First-principles data

## surface-hydroxylated m-HfO2(-111) (2.3 OH_t and 2.3 OH_br per nm²), surface O atom (bonded to Mo of the adsorbate; accepting an H bond from O; 0.9 Å above the adsorbate-free surface's top heavy atom) beside the adsorbed product of the step O-MoCl4* + H2O → O-MoCl3(OH)* + HCl (earlier: MoCl5 binds at O-H and loses Cl as HCl), surface concentration Γ = 0.76 nm⁻²
r²SCAN on r²SCAN+rVV10 geometries results
remark: the product may have lower forms
ground-state Bader charge of O: -0.82 e
Bader charge of O with the core hole (hole charge included): -0.56 e